Crystal & Space group & Case & Functional & Result \\
\hline
Ta$_{2}$C & P-3m1 & vacancy-mediated Bi diffusion, on Ta's site, paired with a vacancy of Ta & r²SCAN & m_Bi, lowest-energy state 0 μB; ΔV$_{rel}$ (ground state) 3.5 Å3; d$_{min}$(Bi-Ta) in the lowest-energy configuration 2.78 Å; d$_{min}$(Bi-C) in the lowest-energy configuration 3.00 Å \\
tetragonal CuAl$_2$ & I4/mcm, no. 140 & Bi replacing Al & r²SCAN & μ(Bi) 0 μB; relaxation volume ΔV$_{rel}$ 15.2 Å3; minimum Bi-Cu distance 2.71 Å; minimum Bi-Al distance 2.82 Å \\